| Formula | Symmetry | Case | Functional | Remark | A_iso(¹⁷⁷Hf) [MHz] | ¹⁷⁷Hf anisotropic hyperfine parameter b (A∥ = a + 2b) [MHz] |
|---|---|---|---|---|---|---|
| monoclinic HfO2 | P21/c | S on O's site next to Sn on Hf's site, charge +1, spin 1/2, on the O site with 3 Hf at a mean 2.08 Å, about C1 symmetry, nucleus: Hf with 7 O at 2.05 to 2.31 Å and 1 S at 2.88 Å, 2.88 Å from the atom with the most spin | r²SCAN on HSE06 geometries | this charge is never the stable one; the isotropic part lacks core polarization | -11.5 | 0.35 |